Simulation summary

Crystal	Space group	Theory	Peak entropy change in 5 T per volume [mJ/(cm³ K)]	Peak entropy change in 5 T [J/(kg K)]
cubic GdCuCr4S8	F-43m, #216	classical Monte Carlo in a field (on HSE06's couplings and r²SCAN's moments)	36	8.6
rhombohedral NiMnSc2O6	R3, #146	classical Monte Carlo in a field (on HSE06's couplings and r²SCAN+U's moments)	35	7.3
CrMoO4	Cmmm	classical Monte Carlo in a field (on HSE06's couplings and r²SCAN+U's moments)	54	9.7